Simulation summary

compound & space group & functional & result \\
\hline
NaCaMn2(HPO4)2(PO4) & C2/c & r2SCAN+U & 3d-projected electron count per Mn site in the occupied bands 5.2; DOS-weighted average of E − E_VBM over occupied Mn 3d states -2.08 eV; 1s-projected electron count per H site in the occupied bands 0.4; DOS-weighted average of E − E_VBM over occupied H 1s states -9.26 eV; 3p-projected electron count per P site in the occupied bands 1.1; DOS-weighted average of E − E_VBM over occupied P 3p states -6.36 eV \\
triclinic Cr2Ti3Nb(PO4)6 & P1, triclinic & r2SCAN+U & 3d-projected electron count per Cr site in the occupied bands 4.3; DOS-weighted average of E − E_VBM over occupied Cr 3d states -2.19 eV; 3d-projected electron count per Ti site in the occupied bands 2.1; DOS-weighted average of E − E_VBM over occupied Ti 3d states -3.59 eV; 4d-projected electron count per Nb site in the occupied bands 2.6; DOS-weighted average of E − E_VBM over occupied Nb 4d states -7.34 eV \\